DFT results

CoMo (Pm-3m) / r2SCAN / magnetic moment per atom 1.21 μB/atom